Calculated properties

hafnium oxide (HfO2) (space group Pca21), La(Hf), 0 charge state, S = 1/2, symmetry close to C1 by HSE06 hybrid DFT (remark: a lower, rearranged state exists; the electron may be partly the host's own) → total spin population on the Hf atoms -0.02 electrons, total spin population on the La atoms 0.03 electrons, total spin population on the O atoms 0.99 electrons